Simulation summary

Calculations on Zr substituting for Hf in HfTi4C5 (space group R-3m) (1 in 4) with r2SCAN+SOC yield a ΔE_sub of 0.30 eV. Calculations on Y substituting for Ba in BaLaF5 (space group C2/c) (1 in 6) with MACE-MPA-0 (machine-learned potential) yield a ΔE_sub of 0.82 eV. With LDA, we obtain for a phosphorus-on-sulfur substitution (5-fold site) in rubidium uranium copper sulfide (RbUCuS3) (space group Cmcm) (sublattice concentration 1/18) (remark: doubtful: it includes the strain energy of another functional's geometry) a ΔE_sub of 1.65 eV. Calculations on a tellurium-on-phosphorus substitution in barium iridium phosphide (BaIr8P4) (space group P-1) (sublattice concentration 1/8) with r²SCAN yield a ΔE_sub of 2.54 eV. Calculations on a chlorine-on-sulfur substitution (site 1 of 3) in Pb5CdS3Se3 (space group Pmm2) (sublattice concentration 1/6) with r2SCAN+SOC (remark: doubtful: it includes the strain energy of another functional's geometry) yield a ΔE_sub of -0.38 eV. Calculations on Fe substituting for W in WAl5 (space group P6322) (1 in 6) with r2SCAN+rVV10 yield a ΔE_sub of 1.16 eV. With r2SCAN-L, we obtain for a mercury-on-aluminum substitution (site 2 of 3) in Al3B5P5As3 (space group P3m1) (sublattice concentration 1/9) (remark: doubtful: it includes the strain energy of another functional's geometry) a ΔE_sub of 2.46 eV. With optB88-vdW, we obtain for an indium-on-germanium substitution (next to 1 Ga and 2 Ge) in calcium gallium germanide (Ca3Ga2Ge4) (space group C2/m) (sublattice concentration 1/12) (remark: doubtful: it includes the strain energy of another functional's geometry) a ΔE_sub of 0.39 eV. Calculations on an iridium-on-cobalt substitution (8-fold site) in intermetallic Fe2Co3 (space group I4/mmm) (sublattice concentration 1/15) with HSE (remark: doubtful: it includes the strain energy of another functional's geometry) yield a ΔE_sub of -0.05 eV. With r²SCAN, we obtain for a chlorine-on-selenium substitution (site 3 of 4) in tantalum molybdenum selenide (TaMo3Se8) (space group Pmm2) (sublattice concentration 1/16) (remark: doubtful: it includes the strain energy of another functional's geometry) a ΔE_sub of 0.36 eV. Calculations on a mercury-on-gallium substitution (site 3 of 6) in Ga6TeSe2S3 (space group P3m1) (sublattice concentration 1/18) with rev-vdW-DF2 yield a ΔE_sub of 1.33 eV. Calculations on an indium-on-mercury substitution in strontium mercury oxide (SrHgO2) (space group R-3m) (sublattice concentration 1/7) with HSE (remark: doubtful: it includes the strain energy of another functional's geometry) yield a ΔE_sub of 0.34 eV. With GGA-PBEsol, we obtain for an antimony-on-calcium substitution in cubic CaSiO3 perovskite (sublattice concentration 1/8) (remark: doubtful: the cell's symmetry or starting geometry may have kept it from a lower structure) a ΔE_sub of 8.72 eV. Calculations on a bismuth-on-selenium substitution (site 4 of 4) in In3Ga5Se4S4 (space group P3m1) (sublattice concentration 1/12) with r2SCAN+D3(BJ) yield a ΔE_sub of 2.58 eV. With MACE-MPA-0 (machine-learned potential), we obtain for a manganese-on-copper substitution in intermetallic Ag2CuSn (space group P4/mmm) (sublattice concentration 1/8) a ΔE_sub of 0.13 eV. Calculations on Ag substituting for Ru in Ta3Ru (space group Fm-3m) (1 in 8) with r²SCAN (remark: doubtful) yield a ΔE_sub of 2.64 eV. Calculations on a sulfur-on-selenium substitution (site 1 of 8) in TlSbSe2 (space group P1) (sublattice concentration 1/16) with HSE (remark: doubtful: it includes the strain energy of another functional's geometry) yield a ΔE_sub of 0.01 eV. Calculations on Ga substituting for Pd in PdNb2S4Se2 (space group C2/m) (1 in 5) with PET-OMat-S (machine-learned potential) (remark: doubtful: it includes the strain energy of another functional's geometry) yield a ΔE_sub of 0.49 eV. Calculations on a sulfur-on-antimony substitution (site 2 of 2) in ordered InP0.5Sb0.5 (space group P1) (sublattice concentration 1/9) with r²SCAN (remark: doubtful) yield a ΔE_sub of -0.37 eV. Calculations on an arsenic-on-sulfur substitution (site 3 of 3) in ordered PbS0.75Se0.25 (space group Cmmm) (sublattice concentration 1/12) with r²SCAN yield a ΔE_sub of 1.79 eV. With r²SCAN, we obtain for a palladium-on-silver substitution (14-fold site) in intermetallic LaAg8Cu4 (space group C2/m) (sublattice concentration 1/16) a ΔE_sub of -0.63 eV. With PBEsol+D3(BJ), we obtain for Ga substituting for Sn in AgBiSnS4 (space group Imma) (1 in 4) (remark: doubtful: it includes the strain energy of another functional's geometry) a ΔE_sub of 0.28 eV. With PET-OMat-S (machine-learned potential), we obtain for a zinc-on-platinum substitution (next to 4 Mn and 8 Pt) in intermetallic YMnPt6 (space group P4/mmm) (sublattice concentration 1/24) a ΔE_sub of -0.62 eV. Calculations on an indium-on-silicon substitution in yttrium gold silicide (YAu2Si2) (space group I4/mmm) (sublattice concentration 1/10) with r²SCAN yield a ΔE_sub of 0.47 eV. Calculations on a cobalt-on-nickel substitution (12-fold site) in nickel indium phosphide (Ni5InP) (space group P4/mmm) (sublattice concentration 1/20) with PET-OMat-S (machine-learned potential) yield a ΔE_sub of 0.66 eV. Calculations on Al substituting for Zn (next to 4 Au and 4 Zn) in ZrAuZn2 (space group F-43m) (1 in 16) with HSE (remark: doubtful: it includes the strain energy of another functional's geometry) yield a ΔE_sub of -0.04 eV. Calculations on a titanium-on-zirconium substitution in zirconium palladium germanide (ZrPd3Ge2) (space group Pmc21) (sublattice concentration 1/4) with optB88-vdW (remark: doubtful: it includes the strain energy of another functional's geometry) yield a ΔE_sub of 0.61 eV. Calculations on a zinc-on-platinum substitution (next to 6 Y) in intermetallic Y6Pt13Ga4 (space group Im-3m) (sublattice concentration 1/26) with r2SCAN+rVV10 (remark: doubtful: it includes the strain energy of another functional's geometry) yield a ΔE_sub of 2.55 eV. With PET-OMat-S (machine-learned potential), we obtain for a hafnium-on-tantalum substitution in zirconium tantalum carbide (Zr3Ta2C5) (space group C2/m) (sublattice concentration 1/6) a ΔE_sub of -0.61 eV. With PET-OMat-S (machine-learned potential), we obtain for In substituting for Hf in HfTiTe4 (space group Imma) (1 in 4) a ΔE_sub of 2.00 eV. With r²SCAN, we obtain for a gold-on-zinc substitution (4-fold site) in intermetallic La2ScZn3Ga4 (space group C222) (sublattice concentration 1/9) a ΔE_sub of -0.77 eV. Calculations on a copper-on-zinc substitution in intermetallic Sr4Zn (space group I4/mmm) (sublattice concentration 1/5) with GGA-PBEsol yield a ΔE_sub of 0.56 eV.